Simulation summary

amorphous Si69N18C13 at 2.655 g/cm³
functional: r2SCAN+rVV10
remark: a learned potential made the glass
Young's modulus (Y): 172.023 GPa
bond length averaged over all bonds: 2.066 Å
formation energy per atom: -0.121 eV atom⁻¹
pressure: -1.645 GPa

amorphous B43H30N27 at 2.489 g/cm³
functional: r2SCAN+rVV10
remark: a learned potential made the glass
Young's modulus (Y): 338.992 GPa
CN_avg: 4.194
bond length averaged over all bonds: 1.600 Å
formation energy per atom: -0.419 eV atom⁻¹
pressure: 15.811 GPa

C<sub>0.48</sub>Si<sub>0.39</sub>N<sub>0.13</sub> glass (2.506 g/cm3)
functional: r2SCAN+rVV10
remark: a learned potential made the glass
Young's modulus (Y): 203.699 GPa
CN_avg: 3.510
bond length averaged over all bonds: 1.811 Å
formation energy per atom: 0.173 eV atom⁻¹
pressure: -5.259 GPa

Si-N glass (25 at.% N, balance Si, 2.397 g/cm3)
functional: r2SCAN+rVV10
remark: a learned potential made the glass
Young's modulus (Y): 137.569 GPa
CN_avg: 3.693
bond length averaged over all bonds: 2.129 Å
formation energy per atom: -0.228 eV atom⁻¹
pressure: -2.974 GPa

amorphous Si76C24 at 2.161 g/cm³
functional: r2SCAN+rVV10
remark: a learned potential made the glass
Young's modulus (Y): 114.981 GPa
bond length averaged over all bonds: 2.179 Å
formation energy per atom: 0.339 eV atom⁻¹
pressure: -6.109 GPa

amorphous C58Si36H6 at 2.728 g/cm³
functional: r2SCAN+rVV10
remark: a learned potential made the glass
Young's modulus (Y): 271.358 GPa
bond length averaged over all bonds: 1.838 Å
formation energy per atom: 0.319 eV atom⁻¹
pressure: -4.176 GPa

C-Si glass (20 at.% Si, balance C, 2.629 g/cm3)
functional: r2SCAN+rVV10
remark: a learned potential made the glass
Young's modulus (Y): 277.271 GPa
CN_avg: 3.484
bond length averaged over all bonds: 1.663 Å
formation energy per atom: 0.524 eV atom⁻¹
pressure: 2.191 GPa

B<sub>0.69</sub>C<sub>0.31</sub> glass (2.101 g/cm3)
functional: r2SCAN+rVV10
remark: a learned potential made the glass
Young's modulus (Y): 258.952 GPa
CN_avg: 4.553
bond length averaged over all bonds: 1.702 Å
formation energy per atom: 0.335 eV atom⁻¹
pressure: -6.892 GPa

B<sub>0.58</sub>Si<sub>0.23</sub>N<sub>0.19</sub> glass (2.611 g/cm3)
functional: r2SCAN+rVV10
remark: a learned potential made the glass
Young's modulus (Y): 253.716 GPa
CN_avg: 4.560
bond length averaged over all bonds: 1.823 Å
formation energy per atom: -0.114 eV atom⁻¹
pressure: -0.336 GPa

Si<sub>0.91</sub>N<sub>0.09</sub> glass (2.327 g/cm3)
functional: r2SCAN+rVV10
remark: a learned potential made the glass
Young's modulus (Y): 121.801 GPa
bond length averaged over all bonds: 2.285 Å
formation energy per atom: 0.107 eV atom⁻¹
pressure: -1.063 GPa

amorphous Si89N6H5 at 2.215 g/cm³
functional: r2SCAN+rVV10
remark: a learned potential made the glass
Young's modulus (Y): 107.107 GPa
bond length averaged over all bonds: 2.316 Å
formation energy per atom: 0.173 eV atom⁻¹
pressure: -1.688 GPa

amorphous C58H42 at 1.821 g/cm³
functional: r2SCAN+rVV10
remark: a learned potential made the glass
Young's modulus (Y): 124.077 GPa
CN_avg: 3.382
bond length averaged over all bonds: 1.464 Å
formation energy per atom: 0.126 eV atom⁻¹
pressure: 6.329 GPa

B<sub>0.73</sub>C<sub>0.27</sub> glass (1.938 g/cm3)
functional: r2SCAN+rVV10
remark: a learned potential made the glass
Young's modulus (Y): 214.175 GPa
CN_avg: 4.580
bond length averaged over all bonds: 1.716 Å
formation energy per atom: 0.372 eV atom⁻¹
pressure: -7.171 GPa

amorphous Si64C29O7 at 2.610 g/cm³
functional: r2SCAN+rVV10
remark: a learned potential made the glass
Young's modulus (Y): 181.621 GPa
bond length averaged over all bonds: 2.045 Å
formation energy per atom: -0.071 eV atom⁻¹
pressure: -3.651 GPa

C–H glass (66 at.% C and 34 at.% H, 2.279 g/cm3)
functional: r2SCAN+rVV10
remark: a learned potential made the glass
Young's modulus (Y): 280.955 GPa
CN_avg: 3.442
bond length averaged over all bonds: 1.482 Å
formation energy per atom: 0.248 eV atom⁻¹
pressure: 14.236 GPa

amorphous B69H26N5 at 1.470 g/cm³
functional: r2SCAN+rVV10
remark: a learned potential made the glass
Young's modulus (Y): 85.218 GPa
CN_avg: 5.585
bond length averaged over all bonds: 1.772 Å
formation energy per atom: 0.019 eV atom⁻¹
pressure: -1.827 GPa

amorphous Si41N30C29 at 2.625 g/cm³
functional: r2SCAN+rVV10
remark: a learned potential made the glass
Young's modulus (Y): 223.109 GPa
CN_avg: 3.463
bond length averaged over all bonds: 1.798 Å
formation energy per atom: -0.296 eV atom⁻¹
pressure: -6.981 GPa

Si–C–N–H glass (46 at.% Si, 25 at.% C, 19 at.% N and 10 at.% H, 2.580 g/cm3)
functional: r2SCAN+rVV10
remark: a learned potential made the glass
Young's modulus (Y): 200.022 GPa
bond length averaged over all bonds: 1.894 Å
formation energy per atom: -0.234 eV atom⁻¹
pressure: -7.797 GPa

Si<sub>0.67</sub>C<sub>0.25</sub>O<sub>0.08</sub> glass (2.517 g/cm3)
functional: r2SCAN+rVV10
remark: a learned potential made the glass
Young's modulus (Y): 161.836 GPa
bond length averaged over all bonds: 2.080 Å
formation energy per atom: -0.093 eV atom⁻¹
pressure: -3.821 GPa

B–H glass (59 at.% B and 41 at.% H, 1.688 g/cm3)
functional: r2SCAN+rVV10
remark: a learned potential made the glass
Young's modulus (Y): 122.620 GPa
CN_avg: 6.175
bond length averaged over all bonds: 1.770 Å
formation energy per atom: 0.043 eV atom⁻¹
pressure: 8.098 GPa

amorphous C83N9Si8 at 2.709 g/cm³
functional: r2SCAN+rVV10
remark: a learned potential made the glass
Young's modulus (Y): 354.117 GPa
CN_avg: 3.302
bond length averaged over all bonds: 1.532 Å
formation energy per atom: 0.439 eV atom⁻¹
pressure: 4.358 GPa

B<sub>0.67</sub>N<sub>0.33</sub> glass (2.157 g/cm3)
functional: r2SCAN+rVV10
remark: a learned potential made the glass
Young's modulus (Y): 234.799 GPa
CN_avg: 3.892
bond length averaged over all bonds: 1.620 Å
formation energy per atom: -0.483 eV atom⁻¹
pressure: -3.000 GPa

Si-N glass (30 at.% N, balance Si, 2.450 g/cm3)
functional: r2SCAN+rVV10
remark: a learned potential made the glass
Young's modulus (Y): 146.143 GPa
CN_avg: 3.647
bond length averaged over all bonds: 2.073 Å
formation energy per atom: -0.365 eV atom⁻¹
pressure: -3.460 GPa

amorphous Si67C22N11 at 2.581 g/cm³
functional: r2SCAN+rVV10
remark: a learned potential made the glass
Young's modulus (Y): 183.434 GPa
bond length averaged over all bonds: 2.069 Å
formation energy per atom: 0.002 eV atom⁻¹
pressure: -4.499 GPa

C<sub>0.52</sub>Si<sub>0.48</sub> glass (2.216 g/cm3)
functional: r2SCAN+rVV10
remark: a learned potential made the glass
Young's modulus (Y): 175.834 GPa
bond length averaged over all bonds: 1.903 Å
formation energy per atom: 0.394 eV atom⁻¹
pressure: -7.793 GPa

Si–H glass (94 at.% Si and 6 at.% H, 2.192 g/cm3)
functional: r2SCAN+rVV10
remark: a learned potential made the glass
Young's modulus (Y): 107.434 GPa
bond length averaged over all bonds: 2.371 Å
formation energy per atom: 0.269 eV atom⁻¹
pressure: -1.502 GPa

Si–N–H glass (67 at.% Si, 10 at.% N and 23 at.% H, 2.330 g/cm3)
functional: r2SCAN+rVV10
remark: a learned potential made the glass
Young's modulus (Y): 103.837 GPa
CN_avg: 3.867
bond length averaged over all bonds: 2.209 Å
formation energy per atom: 0.043 eV atom⁻¹
pressure: 4.004 GPa

C–H glass (92 at.% C and 8 at.% H, 3.156 g/cm3)
functional: r2SCAN+rVV10
remark: a learned potential made the glass
Young's modulus (Y): 762.504 GPa
CN_avg: 3.781
bond length averaged over all bonds: 1.520 Å
formation energy per atom: 0.520 eV atom⁻¹
pressure: 15.569 GPa

B<sub>0.46</sub>C<sub>0.25</sub>N<sub>0.29</sub> glass (2.186 g/cm3)
functional: r2SCAN+rVV10
remark: a learned potential made the glass
Young's modulus (Y): 217.563 GPa
CN_avg: 3.213
bond length averaged over all bonds: 1.508 Å
formation energy per atom: -0.330 eV atom⁻¹
pressure: -1.511 GPa

B–H glass (65 at.% B and 35 at.% H, 1.476 g/cm3)
functional: r2SCAN+rVV10
remark: a learned potential made the glass
Young's modulus (Y): 83.742 GPa
CN_avg: 6.066
bond length averaged over all bonds: 1.785 Å
formation energy per atom: 0.062 eV atom⁻¹
pressure: -0.354 GPa

amorphous Si50N38H12 at 2.346 g/cm³
functional: r2SCAN+rVV10
remark: a learned potential made the glass
Young's modulus (Y): 133.369 GPa
bond length averaged over all bonds: 1.905 Å
formation energy per atom: -0.599 eV atom⁻¹
pressure: -2.077 GPa

C–H glass (61 at.% C and 39 at.% H, 1.629 g/cm3)
functional: r2SCAN+rVV10
remark: a learned potential made the glass
Young's modulus (Y): 77.107 GPa
CN_avg: 3.242
bond length averaged over all bonds: 1.436 Å
formation energy per atom: 0.145 eV atom⁻¹
pressure: 2.514 GPa